ZnMoO4 in P2/c, -1.5% biaxial strain in the (100) plane / hybrid DFT (HSE06) / calculated band gap 3.7 eV; vs lab value: unstrained ZnMoO4 (wolframite, P2/c): band gap = 3.22 eV
rhombohedral MgS$_4$Tl$_2$ in R-3m, no. 166 / r²SCAN+D3(BJ) / minimum optical phonon frequency ω$_{min}$ at the Γ point (imaginary modes negative) 21.90 cm⁻¹
orthorhombic CaGaLaSi in Amm2, no. 38 / optB86b-vdW / average volume per atom 25 Å^3/atom
orthorhombic Hg$_2$InKSe$_4$ in I222, no. 23 / DFT (LDA) (remark: doubtful: it relaxed to a cell whose proportions differ from the given one's by over 8%) / calculated band gap 0.8 eV
rhombohedral Al$_2$Ga$_2$InSb$_5$ in R3m, no. 160 / hybrid DFT (HSE06) / calculated direct band gap 0.766 eV
orthorhombic InNbSn in Cmcm, no. 63 / hybrid DFT (HSE06) / density of states N(E) averaged over approximately E$_F$ ± 0.2 eV 0.242 states/eV per atom
Y2Au3Si in R-3m / PET-OMat-S (machine-learned potential) / K$_0$ 98 GPa
MgS in Pmmn / DFT (r2SCAN) / Debye temperature (elastic) 335.5 K
trigonal As$_2$Li$_2$NaY in P-3m1, no. 164 / DFT (r2SCAN) / a-axis length 4.292 Å / lattice constant c 7.176 Å / density 3.998 g/cm³ / average distance from each atom to its closest neighbor 2.662 Å
monoclinic CoIr$_2$Ni in C2/m, no. 12, +1.5% uniaxial strain along [100] / DFT (r2SCAN) / maximum first-shell bond length around iridium 2.658 Å / mean transverse strain ε$_{trans}$ -0.305 %
trigonal GeScTe$_3$ in P-31m, no. 162 / HSE06+D3(BJ) / K$_0$ 34 GPa
tetragonal At$_4$Ba$_4$Cl$_3$F in I-42m, no. 121 / r²SCAN+rVV10+SOC / average volume per atom 35 Å^3/atom
CaScCuTe3 in P21/m / PET-OMat-S (machine-learned potential) / minimum optical phonon frequency ω$_{min}$ at the Γ point (imaginary modes negative) 27.76 cm⁻¹ / κ$_l$,avg (300 K) 1.338 W/(m·K) / average lattice thermal conductivity of the isotopically pure crystal at 300 K 1.343 W/(m·K)
cubic In$_3$Mg in Pm-3m, no. 221 / SCAN / average volume per atom 24 Å^3/atom
orthorhombic silicon(IV) sulfide, -3% uniaxial strain along [100] / optPBE-vdW / minimum optical phonon frequency ω$_{min}$ at the Γ point (imaginary modes negative) 84.26 cm⁻¹
orthorhombic AlN$_4$ScY$_2$ in Pmmm, no. 47 / PET-MAD-S 1.6 (machine-learned potential) (remark: without LO-TO splitting) / highest Γ-point phonon frequency 668 cm⁻¹